Computed values

MgAl2Se4 (P-42m) was studied in GGA-PBEsol, where its CBM effective mass equals 0.21 m0.